| Compound | Symmetry | Functional | Remark | ΔE_mix vs. I-42m AgLi2AsTe4 and I-42m AgMn2AsTe4 [meV atom⁻¹] |
|---|---|---|---|---|
| AgLiMnAsTe4 | I-4 | TM | doubtful: it includes the strain energy of another functional's geometry | -32.18 |